DFT results

| Crystal | Symmetry | Theory | Remark | HSE06 mean altermagnetic band splitting [eV] |
|---|---|---|---|---|
| NiSnO2(OH)2 | Fdd2 | a study of an altermagnet's splitting in HSE06 (with r2SCAN+U's k-mesh correction) | from a coarse k-mesh | 0.033 |